Calculated properties

PdPtZn [Cmcm] | DFT (r2SCAN) | interband ε_2 averaged over 800–2500 nm 22
CeRhAsN [P4/nmm] | DFT (r2SCAN) | interband ε_2 averaged over 800–2500 nm 16
Mg2Au4Zn [C2/m] | DFT (r2SCAN) | interband ε_2 averaged over 800–2500 nm 41
Ta3Ni2Pt3 [Immm] | DFT (r2SCAN) | interband ε_2 averaged over 800–2500 nm 42
Au5InTe [P4/mmm] | DFT (r2SCAN) | interband ε_2 averaged over 800–2500 nm 45
Hf2AuC [Cmcm] | DFT (r2SCAN) | interband ε_2 averaged over 800–2500 nm 30
Zr2SbSe6 [C2/m] | r²SCAN+rVV10 | interband ε_2 averaged over 800–2500 nm 6.7
YHfCu [I4/mmm] | DFT (r2SCAN) | interband ε_2 averaged over 800–2500 nm 35
SrAu2Ge2 [I4/mmm] | DFT (r2SCAN) | interband ε_2 averaged over 800–2500 nm 12
Y2Ir3Ge [R-3m] | DFT (r2SCAN) | interband ε_2 averaged over 800–2500 nm 45
ScCuAu4 [P4/mmm] | DFT (r2SCAN) | interband ε_2 averaged over 800–2500 nm 28
BaPdSnSi2 [I4mm] | DFT (r2SCAN) | interband ε_2 averaged over 800–2500 nm 24